First-principles data

We ran DFT (r2SCAN) on Sr2InO3F (P4/nmm) and found that its VB1–VB2 splitting is 0.00 eV.
We ran r²SCAN+rVV10 on Ba3OSe2 (C2/c) and found that its VB1–VB2 splitting is 0.00 eV.
We ran r²SCAN+rVV10 on Rb3Na2CuP2 (P63/mmc) and found that its VB1–VB2 splitting is 0.00 eV.
When GaAlP2 (I-42d) is calculated with DFT (r2SCAN), the VB1–VB2 splitting is 0.00 eV.